First-principles data

Formula & System & Functional & Remark & E$_{rel}$ of the parent crystal (reference: bulk monoclinic P21/c) [meV per cation] \\
\hline
isolated slab with 5 metal-atom layers built from bulk non-polar Pbcn ZrO$_2$ in the (111) orientation & indices referred to a 5.0 × 5.6 × 5.2 Å cell, in-plane lattice parameters optimized, as-cut areas used, clean surfaces & PBEsol on r²SCAN+rVV10 geometries & not checked against measurements & 159.5 \\